Calculated properties

According to r²SCAN ΔSCF on r²SCAN+rVV10 geometries, a C atom (in CH3; bonded to 3 H, and to O of the surface) of reacted CH2 (turned into CH3 (with H from the slab, on O)) on amorphous SiO2 with 4.1 OH per nm² (coverage 0.69 per nm²) (remark: not checked against measurements; one small patch, and a learned potential made the glass; the surface is metastable, as it has a lower form; other products may be lower) has a ΔE_B(C 1s) relative to C bound to 4 H in CH4(g) of 1.62 eV, an initial-state term of ΔE_B(C 1s) relative to C attached to 4 H in CH4 gas of 2.66 eV and a screening term in ΔE_B(C 1s) relative to C bound to 4 H in CH4(g) of -1.04 eV.